Computed values

GaPtMg (P6̄2m, no. 189)
functional: r2SCAN
ρ: 9.531 g cm⁻³
average nearest-neighbor distance: 2.631 Å
a-axis length: 6.866 Å
lattice parameter c: 3.702 Å
minimum Pt–neighbor distance d_min: 2.563 Å

CuMgLi₂F₆ (P4/mmm, no. 123)
functional: r2SCAN+D3(BJ)
ρ: 3.075 g cm⁻³
average nearest-neighbor distance: 2.087 Å
a-axis length: 3.890 Å
lattice parameter c: 7.697 Å
mean distance d_avg of the 4 nearest atoms from the Cu site: 1.941 Å